Simulation summary

Calculations on V6WFe (No. 38) (biaxially strained by +1% in the (001) plane, cell otherwise fixed) with r2SCAN+rVV10 yield a density of states within about 0.2 eV of the Fermi level of 1.062 states/eV per atom, an energy relative to the unstrained cell of 3.770 meV/atom and a mean in-plane stress, positive in tension of 4.575 GPa.